PET-OMat-S (machine-learned potential) gives the (10-10) surface of La2PtAs2 (space group P63/mmc) (7.5 Å film) a surface energy of 1.14 J/m².

DFT (r2SCAN) predicts that the (100) surface of ordered NiGe0.25Si0.75 (space group Pmn21) (8.3 Å thick film) has a surface energy of 1.88 J/m².

MACE-MPA-0 (machine-learned potential) predicts that the (10-11) surface of Cu3Ir2 (space group R-3m) (9.2 Å thick film) has a surface energy of 1.98 J/m².

hybrid DFT (HSE06) predicts that the (010) surface of ZnCd3Se3Te (space group Cm) (10.7 Å thick film) has a surface energy of 0.23 J/m².